With PBEsol+SOC, we obtain for Ti₂PtAl₃ [R-3m] a N(E) within ~0.2 eV of EF of 0.939 states/eV per atom.
With HISS, we obtain for Ba₂Pd₃ [Immm] a N(E) within ~0.2 eV of EF of 0.188 states/eV per atom.
With MS-PBEl, we obtain for AgIr₂CuAl₄ [P4mm] a N(E) within ~0.2 eV of EF of 0.256 states/eV per atom.
With HSE06 hybrid DFT, we obtain for Au₂RuBr₆ [R-3] (lattice parameters set to Ag₂RuBr₆ values) a N(E) within ~0.2 eV of EF of 0.505 states/eV per atom, a spin polarization near the Fermi level of -97.17 % and a highest spin magnetic moment among all atomic sites of 0.835 μ_B.
With HISS, we obtain for Zr2AgSi [P4/mmm] a N(E) within ~0.2 eV of EF of 0.606 states/eV per atom and an average vF of 4.420 10⁵ m/s.
With HSE06 hybrid DFT, we obtain for Pd₄GeSi [P4mm] a N(E) within ~0.2 eV of EF of 0.128 states/eV per atom, a Voigt–Reuss–Hill shear modulus of 51.19 GPa, a VRH-averaged elastic modulus E of 139.4 GPa, an elastic stiffness constant C11 of 197.8 GPa, an elastic stiffness constant C12 of 160.1 GPa and an elastic stiffness constant C13 of 124.1 GPa.
With WC, we obtain for Ni₂CuSn [I4/mmm] ((001) plane strained biaxially by -1%) a N(E) within ~0.2 eV of EF of 0.544 states/eV per atom and an average vF of 5.264 10⁵ m/s.
With HSE06 hybrid DFT, we obtain for gamma′-TiNi₃ a N(E) within ~0.2 eV of EF of 0.257 states/eV per atom, an average vF of 2.931 10⁵ m/s, a Voigt–Reuss–Hill shear modulus of 100.6 GPa, a VRH-averaged elastic modulus E of 260.5 GPa, an elastic stiffness constant C11 of 308.1 GPa and an elastic stiffness constant C12 of 163.8 GPa.
Calculations on SnVS₄ [R3m] (lattice parameters set to SnMoS₄ values) with HSE06+D3(BJ) yield a N(E) within ~0.2 eV of EF of 0.129 states/eV per atom, a spin polarization near the Fermi level of 35.07 % and a highest spin magnetic moment among all atomic sites of 1.162 μ_B.
Calculations on Sc₃S₄ [I4/mmm] with HSE06 hybrid DFT yield a N(E) within ~0.2 eV of EF of 0.218 states/eV per atom, a Voigt–Reuss–Hill shear modulus of 60.52 GPa, a VRH-averaged elastic modulus E of 148.1 GPa, an elastic stiffness constant C11 of 212.7 GPa, an elastic stiffness constant C12 of 33.30 GPa and an elastic stiffness constant C13 of 28.14 GPa.
Calculations on In₂AsN [P4/mmm] (at a pressure of 8 GPa) with r2SCAN meta-GGA yield a N(E) within ~0.2 eV of EF of 0.358 states/eV per atom and an average vF of 5.414 10⁵ m/s.
With DFT-LDA, we obtain for PbSc₂RuO₆ [R3] (+2% biaxial strain parallel to (0001), zero out-of-plane strain) a N(E) within ~0.2 eV of EF of 0.502 states/eV per atom, a spin polarization near the Fermi level of -94.77 % and a highest spin magnetic moment among all atomic sites of 1.380 μ_B.
Calculations on AgZnGaAl₂ [I4mm] (lattice parameters set to MgZnGaAl₂ values) with GGA-PBEsol yield a N(E) within ~0.2 eV of EF of 0.302 states/eV per atom, a free-carrier plasma energy averaged over all directions of 6.302 eV, an ab-plane unscreened plasma frequency of 6.854 eV, a ħω_p,c of 5.016 eV, a directionally averaged resistivity–mean free path product of 12.24 10⁻¹⁶ Ω m² and a ρλ figure of merit for basal-plane transport of 10.68 10⁻¹⁶ Ω m².
Calculations on Sr₂PtAl [R3m] (ε_[11-20] = +2%, uniaxial) with GGA-PBEsol yield a N(E) within ~0.2 eV of EF of 0.813 states/eV per atom, an average vF of 4.088 10⁵ m/s and a stress along the uniaxial loading direction (positive for tension) of 0.436 GPa.
With r2SCAN meta-GGA, we obtain for Hf₂Cr₃Mn [R-3m] (ε_[11-20] = +3.6%, uniaxial) a N(E) within ~0.2 eV of EF of 0.596 states/eV per atom, a strain energy of 11.87 meV per atom and a stress along the uniaxial loading direction (positive for tension) of 7.335 GPa.
With GGA-PBEsol, we obtain for Y₂Ir₂Cu [Immm] (ε_[010] = -3%, uniaxial) a N(E) within ~0.2 eV of EF of 0.682 states/eV per atom, a strain energy of 7.952 meV per atom and a stress along the uniaxial loading direction (positive for tension) of -4.418 GPa.
With DFT-LDA, we obtain for ScW [P4/nmm] a N(E) within ~0.2 eV of EF of 0.788 states/eV per atom and an average vF of 3.375 10⁵ m/s.
Calculations on TaC₂ [P6/mmm] (lattice parameters set to TaB₂ values) with GGA-PBEsol yield a N(E) within ~0.2 eV of EF of 0.479 states/eV per atom and an average vF of 7.948 10⁵ m/s.
Calculations on AgCuBr₆ [P312] with GGA-PBEsol yield a N(E) within ~0.2 eV of EF of 1.171 states/eV per atom, an elastic stiffness constant C11 of 43.67 GPa, an elastic stiffness constant C12 of 44.58 GPa, an elastic stiffness constant C13 of 38.67 GPa, an elastic stiffness constant C33 of 53.52 GPa and an elastic stiffness constant C44 of 10.68 GPa.
Calculations on delafossite PdCoO₂ with DFT-LDA yield a N(E) within ~0.2 eV of EF of 0.211 states/eV per atom and an average vF of 4.052 10⁵ m/s.
Calculations on Au₂AgNiIn₂ [P-4m2] with DFT-LDA yield a N(E) within ~0.2 eV of EF of 0.519 states/eV per atom.
Calculations on TiMoSi [Fmmm] (lattice parameters set to ZrMoSi values) with HSE06 hybrid DFT yield a N(E) within ~0.2 eV of EF of 0.759 states/eV per atom.
With HISS, we obtain for YTa₂Si₂C [P4/mmm] (lattice parameters set to YMo₂Si₂C values) a N(E) within ~0.2 eV of EF of 0.323 states/eV per atom.
Calculations on ScAu₂Zn [P4/mmm] with r2SCAN meta-GGA yield a N(E) within ~0.2 eV of EF of 0.395 states/eV per atom, an average vF of 7.538 10⁵ m/s, a free-carrier plasma energy averaged over all directions of 6.178 eV, an ab-plane unscreened plasma frequency of 6.280 eV, a ħω_p,c of 5.968 eV and a directionally averaged resistivity–mean free path product of 10.65 10⁻¹⁶ Ω m².
Calculations on La₂PtCuZn₄ [Amm2] with HSE06 hybrid DFT yield a N(E) within ~0.2 eV of EF of 0.339 states/eV per atom.
With DFT-LDA, we obtain for HfNiSi [P4/nmm] a N(E) within ~0.2 eV of EF of 0.516 states/eV per atom.
With WC, we obtain for β-MoB [Cmcm] (+0.5% biaxial strain in the (010) plane) a N(E) within ~0.2 eV of EF of 0.455 states/eV per atom and an average vF of 5.749 10⁵ m/s.
With OFR2, we obtain for A15 Nb₃Au ((111) plane strained biaxially by -1.5%) a N(E) within ~0.2 eV of EF of 1.366 states/eV per atom, a strain energy of 4.813 meV per atom and a mean biaxial stress (tension positive) of -3.222 GPa.
Calculations on DyRuSi₃ [I4mm] with HSE06 hybrid DFT (remark: doubtful) yield a N(E) within ~0.2 eV of EF of 0.301 states/eV per atom.
Calculations on MgHf₂Pd₃ [P4/mmm] with r2SCAN meta-GGA yield a N(E) within ~0.2 eV of EF of 0.678 states/eV per atom, a free-carrier plasma energy averaged over all directions of 5.211 eV, an ab-plane unscreened plasma frequency of 5.697 eV, a ħω_p,c of 4.067 eV, a directionally averaged resistivity–mean free path product of 10.53 10⁻¹⁶ Ω m² and a ρλ figure of merit for basal-plane transport of 8.893 10⁻¹⁶ Ω m².
Calculations on CaTi₂Ir₂ [I4/mmm] (at a pressure of 5 GPa) with rMS-RPBEl yield a N(E) within ~0.2 eV of EF of 0.772 states/eV per atom.
With TM, we obtain for PtAg₅ [P-6m2] a N(E) within ~0.2 eV of EF of 0.331 states/eV per atom and an energy difference ΔE with respect to the P-62m phase of -14.50 meV per atom.